Formula; Case; Theory; Remark; Result
Ru(0001) (clean surface); "reaction [C5H6O2]H* + Ru(EtCp)2 → [C5H6O2]Ru(EtCp)* + EtCpH (Ru(EtCp)2 = bis(ethylcyclopentadienyl)ruthenium) at a full inhibitor layer of acetylacetone (enol) (bound by Hacac → C5H7O2* + ½ H2; 2.5 per nm²), less one molecule per cell,, 1.57 nm² supercell, gas pressure 10 Pa"; transition-state theory on rev-vdW-DF2//r2SCAN+rVV10; "not checked against measurements; no saddle was found; the products lie above the transition state; with estimated vibrations"; "log10 of the net rate per site in s⁻¹ at 150 °C, ignoring competing reactions -3.6; log10 of the net rate per site in s⁻¹ at 250 °C, ignoring competing reactions -3.2; log10 of the net rate per site in s⁻¹ at 350 °C, ignoring competing reactions -2.8"
amorphous Al2O3 with 7.2 OH per nm²; reaction HBpin → B(pin)* + H* (HBpin = pinacolborane), 1.11 nm² cell, gas at 10 Pa; transition-state theory on r2SCAN+rVV10; "this method missed its lab check on sticking probabilities; includes a surface proton's move; one patch of a glass that a learned potential made; the product can fall back, so it assumes a further step that takes 1 s; the product is barely a minimum; the slab has a lower form; with estimated vibrations"; "log10 of the net rate per site in s⁻¹ at 150 °C, ignoring competing reactions -10.0; log10 of the net rate per site in s⁻¹ at 250 °C, ignoring competing reactions -10.4; log10 of the net rate per site in s⁻¹ at 350 °C, ignoring competing reactions -11.1; log10 of the net rate per site in s⁻¹ at 450 °C, ignoring competing reactions -11.6"
a-Si2N2O surface with 1.7 NH2 nm⁻², 3.4 OH nm⁻² and 3.4 NH nm⁻²; reaction O-H* + SiCl4 → O-SiCl3* + HCl, 1.18 nm² supercell, gas pressure 10 Pa; transition-state theory on optB88-vdW//r2SCAN+rVV10; "r2SCAN+rVV10 missed its lab check on sticking probabilities; its edge-sharing tetrahedra may be unusually reactive; one patch of a glass that a learned potential made; the slab has a lower form; with estimated vibrations"; "log10 of the net rate per site in s⁻¹ at 150 °C, ignoring competing reactions -0.6; log10 of the net rate per site in s⁻¹ at 250 °C, ignoring competing reactions -0.6; log10 of the net rate per site in s⁻¹ at 350 °C, ignoring competing reactions -0.6; log10 of the net rate per site in s⁻¹ at 450 °C, ignoring competing reactions -0.5"
a-WO3 with 4.1 OH/nm² (W native oxide model); "reaction [C5H13O2Si]* + Ru(tmm)(CO)3 → [C5H13O2Si]Ru(tmm)(CO)2* + CO (Ru(tmm)(CO)3 = tricarbonyl(trimethylenemethane)ruthenium) at a full inhibitor layer of trimethoxy(propyl)silane (bound by Si(nPr)(OMe)3 + H* → SiC5H13O2* + CH4O; 2.0 per nm²), less one molecule per cell,, 1.46 nm² supercell, gas pressure 10 Pa"; transition-state theory on optB88-vdW//r2SCAN+rVV10; "not checked against measurements; an unconfirmed saddle; one patch of a glass that a learned potential made; with estimated vibrations"; "log10 of the net rate per site in s⁻¹ at 150 °C, ignoring competing reactions -12.6; log10 of the net rate per site in s⁻¹ at 250 °C, ignoring competing reactions -10.4; log10 of the net rate per site in s⁻¹ at 350 °C, ignoring competing reactions -8.9"
W(110) (clean surface); "reaction [C2H6N]* + HfI4 → I* + [C2H6N]HfI3 at a full inhibitor layer of bis(dimethylamino)dimethylsilane (bound by SiMe2(NMe2)2 → SiC4H12N* + C2H6N*; 1.3 per nm²), 1.48 nm² supercell, gas pressure 10 Pa"; transition-state theory on r2SCAN+rVV10; "not checked against measurements; an unconfirmed saddle; with estimated vibrations"; "log10 of the net rate per site in s⁻¹ at 150 °C, ignoring competing reactions -4.1; log10 of the net rate per site in s⁻¹ at 250 °C, ignoring competing reactions -3.5; log10 of the net rate per site in s⁻¹ at 350 °C, ignoring competing reactions -3.1"
amorphous SiO2 with 4.1 OH per nm²; "reaction Mo(cht)(CO)3 → Mo(cht)(CO)2* + CO (Mo(cht)(CO)3 = tricarbonyl(cycloheptatriene)molybdenum) at a full inhibitor layer of bis(dimethylamino)dimethylsilane (bound by SiMe2(NMe2)2 + H* → SiC4H12N* + C2H7N; 2.1 per nm²), less one molecule per cell,, 1.45 nm² cell, gas at 10 Pa"; transition-state theory on HSE06-D3(BJ)//r2SCAN+rVV10; "not checked against measurements; a lower path may exist; an unconfirmed saddle; one patch of a glass that a learned potential made; the reference layer relaxed to a lower form; the separated products may be too high; the slab has a lower form; with estimated vibrations"; "log10 of the net rate per site in s⁻¹ at 150 °C, ignoring competing reactions -14.6; log10 of the net rate per site in s⁻¹ at 250 °C, ignoring competing reactions -11.6; log10 of the net rate per site in s⁻¹ at 350 °C, ignoring competing reactions -9.7"
bare TiN(100) surface; "reaction [C4H9O3P]H* + MoF6 → [C4H9O3P]MoF5* + HF at a full inhibitor layer of butylphosphonic acid (bound by BuPO3H2 → PC4H10O3* + ½ H2; 5.6 per nm²), 1.78 nm² supercell, gas pressure 10 Pa"; transition-state theory on rev-vdW-DF2//r2SCAN+rVV10; "not checked against measurements; from a constrained structure, not a true saddle; its electronic state is in doubt; the adsorbed precursor is ionized, so this holds only at about one per cell; the final products' energy is unknown; with estimated vibrations"; "log10 of the net rate per site in s⁻¹ at 250 °C, ignoring competing reactions -35.4; log10 of the net rate per site in s⁻¹ at 400 °C, ignoring competing reactions -27.6; log10 of the net rate per site in s⁻¹ at 550 °C, ignoring competing reactions -22.7"
amorphous Si3N4 with surface densities of 4.3 NH2 and 4.3 NH per nm²; reaction N-H* + Ru(PhEt)(Et-chd) → N-Ru(Et-chd)(PhEt·H)* (Ru(PhEt)(Et-chd) = (1-ethyl-1,4-cyclohexadiene)(ethylbenzene)ruthenium), 1.16 nm² supercell, gas pressure 10 Pa; transition-state theory on rev-vdW-DF2//r2SCAN+rVV10; "this method missed its lab check on sticking probabilities; a lower path may exist; crowded by its periodic images; its edge-sharing tetrahedra may be unusually reactive; one patch of a glass that a learned potential made; the adsorbed and transition states count from slightly different forms of the surface; the product can fall back, so it assumes a further step that takes 1 s; the reference surface relaxed to a lower form; the slab has a lower form; with estimated vibrations"; "log10 of the net rate per site in s⁻¹ at 150 °C, ignoring competing reactions -19.1; log10 of the net rate per site in s⁻¹ at 250 °C, ignoring competing reactions -18.4; log10 of the net rate per site in s⁻¹ at 350 °C, ignoring competing reactions -18.0; log10 of the net rate per site in s⁻¹ at 450 °C, ignoring competing reactions -17.7"
Cu(111) (clean surface); "reaction HfCl4 → HfCl3* + Cl* at a full inhibitor layer of acetylacetone (enol) (bound by Hacac → C5H7O2* + ½ H2; 2.7 per nm²), less one molecule per cell,, 1.48 nm² supercell, gas pressure 10 Pa"; transition-state theory on optB88-vdW//r2SCAN+rVV10; "not checked against measurements; its electronic state is in doubt; the product can fall back, so it assumes a further step that takes 1 s; with estimated vibrations"; "log10 of the net rate per site in s⁻¹ at 150 °C, ignoring competing reactions -10.8; log10 of the net rate per site in s⁻¹ at 250 °C, ignoring competing reactions -8.5; log10 of the net rate per site in s⁻¹ at 350 °C, ignoring competing reactions -7.0"
hydroxylated monoclinic ZrO2(-111), with 4.5 bridging OH per nm²; "reaction [C5H7O2]* + Ru(tmm)(CO)3 → [C5H7O2]Ru(tmm)(CO)2* + CO (Ru(tmm)(CO)3 = tricarbonyl(trimethylenemethane)ruthenium) at a full inhibitor layer of acetylacetone (enol) (bound by Hacac + OH* → C5H7O2* + H2O; 3.0 per nm²), 1.33 nm² cell, gas at 10 Pa"; transition-state theory on rev-vdW-DF2//r2SCAN+rVV10; "not checked against measurements; from a constrained structure, not a true saddle; the final products' energy is unknown; with estimated vibrations"; "log10 of the net rate per site in s⁻¹ at 150 °C, ignoring competing reactions -57.3; log10 of the net rate per site in s⁻¹ at 250 °C, ignoring competing reactions -46.5; log10 of the net rate per site in s⁻¹ at 350 °C, ignoring competing reactions -39.1"
bare Mo(110); "reaction [C4H9S]* + HfCl4 → Cl* + [C4H9S]HfCl3 at a full inhibitor layer of butanethiol (bound by BuSH → C4H9S* + ½ H2; 5.9 per nm²), 1.54 nm² cell, gas at 10 Pa"; transition-state theory on r2SCAN+rVV10; "not checked against measurements; from a constrained structure, not a true saddle; the top may be a constrained point on the way into the layer; with estimated vibrations"; "log10 of the net rate per site in s⁻¹ at 150 °C, ignoring competing reactions -33.9; log10 of the net rate per site in s⁻¹ at 250 °C, ignoring competing reactions -27.6; log10 of the net rate per site in s⁻¹ at 350 °C, ignoring competing reactions -23.2"
amorphous TiO2 with 4.1 OH/nm²; "reaction [C2H5O]* + HfCl4 → Cl* + [C2H5O]HfCl3 at a full inhibitor layer of ethanol (bound by EtOH + OH* → C2H5O* + H2O; 4.1 per nm²), 1.46 nm² supercell, gas pressure 10 Pa"; transition-state theory on rev-vdW-DF2//r2SCAN+rVV10; "not checked against measurements; a higher saddle may lie on the way; no saddle was found; one patch of a glass that a learned potential made; the adsorbed product is only the whole precursor, with a bridging ligand; the products lie above the transition state; with estimated vibrations"; "log10 of the net rate per site in s⁻¹ at 150 °C, ignoring competing reactions 3.8; log10 of the net rate per site in s⁻¹ at 250 °C, ignoring competing reactions 4.1; log10 of the net rate per site in s⁻¹ at 350 °C, ignoring competing reactions 4.1"
Co(0001) (clean surface); "reaction [C5H14NSi]* + MoO2Cl2 → Cl* + [C5H14NSi]MoO2Cl* at a full inhibitor layer of (dimethylamino)trimethylsilane (bound by SiMe3(NMe2) → SiC5H14N* + ½ H2; 2.0 per nm²), 1.47 nm² supercell, gas pressure 10 Pa"; transition-state theory on optB88-vdW//r2SCAN+rVV10; "not checked against measurements; an upper limit; other bonds change too; with estimated vibrations"; "log10 of the net rate per site in s⁻¹ at 250 °C, ignoring competing reactions 4.2; log10 of the net rate per site in s⁻¹ at 400 °C, ignoring competing reactions 4.2; log10 of the net rate per site in s⁻¹ at 550 °C, ignoring competing reactions 4.1"
amorphous HfO2 with 6.7 OH/nm²; "reaction O-H* + Hf(OtBu)4 → O-Hf(OtBu)3* + tBuOH (Hf(OtBu)4 = tetrakis(tert-butoxo)hafnium) at a full inhibitor layer of aniline (bound by aniline + OH* → C6H6N* + H2O; 4.2 per nm²), 1.19 nm² supercell, gas pressure 10 Pa"; transition-state theory on ωB97M-V//r2SCAN+rVV10; "not checked against measurements; a surface atom is drawn up, over an unknown barrier; an unconfirmed saddle; crowded by its periodic images; one patch of a glass that a learned potential made; the separated products may be too high; with estimated vibrations"; "log10 of the net rate per site in s⁻¹ at 150 °C, ignoring competing reactions -21.9; log10 of the net rate per site in s⁻¹ at 250 °C, ignoring competing reactions -19.3; log10 of the net rate per site in s⁻¹ at 350 °C, ignoring competing reactions -17.5"
amorphous Ta2O5 with 4.7 OH/nm²; "reaction Hacac → acac* + H* (by O-H scission; Hacac = acetylacetone (enol)), 1.27 nm² supercell, gas pressure 10 Pa"; transition-state theory on rev-vdW-DF2//r2SCAN+rVV10; "this method missed its lab check on sticking probabilities; one patch of a glass that a learned potential made; the product can fall back, so it assumes a further step that takes 1 s; the product is barely a minimum; the slab has a lower form; with estimated vibrations"; "log10 of the net rate per site in s⁻¹ at 150 °C, ignoring competing reactions -3.8; log10 of the net rate per site in s⁻¹ at 250 °C, ignoring competing reactions -6.0; log10 of the net rate per site in s⁻¹ at 350 °C, ignoring competing reactions -7.5; log10 of the net rate per site in s⁻¹ at 450 °C, ignoring competing reactions -8.5"
clean C54-TiSi2(001); "reaction Hf(NMe2)4 → Hf(NMe2)3* + NMe2* (Hf(NMe2)4 = tetrakis(dimethylamido)hafnium) at a full inhibitor layer of 3-hexyne (bound by hexyne → C6H9* + H*; 2.6 per nm²), 1.57 nm² supercell, gas pressure 10 Pa"; transition-state theory on r2SCAN+rVV10; "not checked against measurements; the product can fall back, so it assumes a further step that takes 1 s; the slab has a lower form; with estimated vibrations"; "log10 of the net rate per site in s⁻¹ at 150 °C, ignoring competing reactions -37.9; log10 of the net rate per site in s⁻¹ at 250 °C, ignoring competing reactions -34.3; log10 of the net rate per site in s⁻¹ at 350 °C, ignoring competing reactions -31.8"